Calculated properties

Calculations on a (100)-oriented Mg2 Si1 Sn1 Sr1 surface in I4mm, no. 107 (6.9 Å thick layer) with r²SCAN yield an E_vac − EF of 3.73 eV.
Calculations on Ag1 Ca4 Pd3 in Pmm2, no. 25 with r²SCAN yield an a-axis length of 3.954 angstrom, a lattice parameter b of 4.472 angstrom, a c-axis lattice parameter of 10.91 angstrom, a mass density of 5.056 g/cc, a mean nearest-neighbour distance of 2.899 angstrom and an average bond length from Ag to its 2 closest atoms of 2.762 angstrom.